First-principles data

Sr$_2$Cu (space group Pnnm) by r2SCAN meta-GGA -> electronic DOS in a window of about ±0.2 eV centered on the Fermi energy 0.662 states/eV per atom
TaVNi$_6$ (space group Cmmm), [100] axis strained by +3%, remaining dimensions unchanged by r2SCAN+SOC -> electronic DOS in a window of about ±0.2 eV centered on the Fermi energy 0.537 states/eV per atom
HfRu2Ge (space group Fm-3m) by vdW-DF-C09 -> electronic DOS in a window of about ±0.2 eV centered on the Fermi energy 0.104 states/eV per atom
ZrNb$_2$C$_2$ (space group R-3m) by DFT (PBEsol) -> electronic DOS in a window of about ±0.2 eV centered on the Fermi energy 0.292 states/eV per atom, Voigt–Reuss–Hill shear modulus 129.2 GPa, Young's modulus (Voigt–Reuss–Hill average) 326.8 GPa, elastic stiffness coefficient c$_{11}$ 429.7 GPa, elastic stiffness coefficient c$_{12}$ 120.7 GPa, elastic stiffness coefficient c$_{13}$ 135.6 GPa
TiNiCuSi$_2$ (space group I-4m2), fixed ZrNiCuSi$_2$ cell by AM05 -> electronic DOS in a window of about ±0.2 eV centered on the Fermi energy 0.379 states/eV per atom
InRh$_2$NiC (space group P4/mmm) by HISS -> electronic DOS in a window of about ±0.2 eV centered on the Fermi energy 0.205 states/eV per atom, Voigt–Reuss–Hill shear modulus 82.09 GPa, Young's modulus (Voigt–Reuss–Hill average) 221.3 GPa, elastic stiffness coefficient c$_{11}$ 436.2 GPa, elastic stiffness coefficient c$_{12}$ 181.6 GPa, elastic stiffness coefficient c$_{13}$ 157.5 GPa
MgLa2FeSe6 (space group R-3) by DFT-LDA -> electronic DOS in a window of about ±0.2 eV centered on the Fermi energy 0.841 states/eV per atom, maximum local spin moment 0.000 μB
Ca$_2$ZnNi$_2$ (space group Immm), biaxially strained by +0.8% in the (100) plane by r2SCAN meta-GGA -> electronic DOS in a window of about ±0.2 eV centered on the Fermi energy 0.500 states/eV per atom, total energy per atom referenced to zero strain 0.659 meV/atom, direction-averaged in-plane stress σ$_{ip}$ (positive for tension) 0.685 GPa
TiMo$_4$AlC$_2$ (space group P-6m2) by HSE06 hybrid DFT -> electronic DOS in a window of about ±0.2 eV centered on the Fermi energy 0.361 states/eV per atom
In$_4$NP$_3$ (space group R3m), biaxially strained by +3% in the (0001) plane by r2SCAN meta-GGA (remark: doubtful: the average over energy may be far from the value at the Fermi level itself, and can even change the other way) -> electronic DOS in a window of about ±0.2 eV centered on the Fermi energy 0.043 states/eV per atom
Cu5Sn (space group C2) by DFT (PBEsol) -> electronic DOS in a window of about ±0.2 eV centered on the Fermi energy 0.287 states/eV per atom
Sc2ZrIn (space group P4/mmm), -1% biaxial strain in the (001) plane by r2SCAN+D3(BJ)-ATM -> electronic DOS in a window of about ±0.2 eV centered on the Fermi energy 0.853 states/eV per atom, mean Fermi speed 3.135 10⁵ m/s, total energy per atom referenced to zero strain 1.125 meV/atom, direction-averaged in-plane stress σ$_{ip}$ (positive for tension) -0.639 GPa